## α-quartz SiO2(0001) with 9.7 geminal silanols per nm², surface O atom (bonded to Si, and to In of the adsorbate; accepting an H bond from O; level with the adsorbate-free surface's top heavy atom) beside the adsorbed product of the step O-H* + InMe3 → O-InMe2* + CH4, coverage 0.70 per nm²
PBEsol ΔSCF on r²SCAN+rVV10 geometries results
remark: its lab check passed, but had no case like this; the product may have lower forms
O 1s BE (vs. E_vac of the adsorbate-free surface, one-point calibration to experiment): 536.38 eV
ΔBE(O 1s) vs. the substrate peak: -1.60 eV